DFT results

When Cs2Tl3I4Br in C2/m is calculated with HSE06, the density ρ is 4.902 g/cc, the mean nearest-neighbour distance is 3.484 Å, the length of lattice vector a is 18.38 Å, the lattice constant b is 5.083 Å, the unit-cell edge length c is 13.14 Å and the cell angle beta (conventional cell) is 125.9 deg.
When Cs2CdGeS4 in I-4 is calculated with HSE06, the density ρ is 3.859 g/cc, the mean nearest-neighbour distance is 2.592 Å, the length of lattice vector a is 7.486 Å, the unit-cell edge length c is 8.893 Å and the mean nearest-neighbour distance of S is 2.226 Å.
When ordered AcOBr0.5Cl0.5 in P4mm is calculated with r2SCAN, the density ρ is 7.366 g/cc, the mean nearest-neighbour distance is 2.767 Å, the mean separation ⟨d⟩ between bromine and its 18 closest neighbors is 3.699 Å and the mean separation ⟨d⟩ between chlorine and its 18 closest neighbors is 3.660 Å.
When ZnAs4 in P21/c is calculated with r2SCAN, the density ρ is 5.514 g/cc, the mean nearest-neighbour distance is 2.469 Å, the length of lattice vector a is 5.300 Å, the lattice constant b is 5.390 Å, the unit-cell edge length c is 7.782 Å and the cell angle beta (conventional cell) is 98.42 deg.